Calculated properties

- Ga2Al2N3P (Pm): PBE+D3(BJ) calculated lowest direct bandgap 0.317 eV
- InBSb2 (R3m): PET-OMAD-S (machine-learned potential) isotropic shear modulus μ (Hill approximation) 22.60 GPa, VRH Young's modulus 59.74 GPa, elastic modulus C11 71.88 GPa, elastic modulus C12 33.01 GPa, elastic modulus C13 48.39 GPa, elastic modulus C33 131.4 GPa
- YLu3Ni4Sb4 (No. 215), under 6 GPa: r2SCAN+rVV10 calculated lowest direct bandgap 0.353 eV
- Sc6GaN7 (No. 71): SevenNet-0+D3(BJ) (machine-learned potential) (remark: without LO-TO splitting) ω_max(Γ) 686 cm⁻¹
- Mg2ZrTiO6 (No. 123): SevenNet-l3i5 (machine-learned potential) K_0 169 GPa
- ordered Cd0.75Zn0.25S (No. 156), keeping the Cd3ZnSe4 lattice: PBE0@PBE calculated band-gap energy 2.6 eV
- Hf3N2O3 (No. 63), under 2 GPa: PET-OMat-S (machine-learned potential) atomic volume 14 Å³ per atom
- Pd3Bi2AlI2 (No. 119), keeping the Pd3In2AlI2 lattice: DFT-PBE mean density of states in a window of roughly ±0.2 eV centred on E_F 0.355 states/eV per atom
- ordered Co2Si0.25Ge0.75 (No. 187): DFT-PBEsol magnetization M 0.0 Bohr magnetons per atom
- LiHTa2O6 (No. 146), under 5 GPa: DFT-PBE calculated band-gap energy 3.4 eV
- Ba2SrMn3O9 (P63/mmc): DFT-r2SCAN magnetization M 0.0 Bohr magnetons per atom
- Ba2ZrTiO6 (Pmm2), +1.5% uniaxial strain along [001], other dimensions held: LAK (remark: doubtful) electron effective mass 0.92 mₑ
- PdNi2 (No. 71), ε_[001] = +0.75%, uniaxial: AM05 magnetization M 0.6 Bohr magnetons per atom
- SbAlPAs (No. 156): DFT (LDA) atomic volume 26 Å³ per atom
- TaVN2 (No. 156), under 1.5 GPa: DFT-PBE atomic volume 12 Å³ per atom
- ordered Mg3P0.5As1.5 (No. 166): DFT-HSE06 calculated lowest direct bandgap 1.460 eV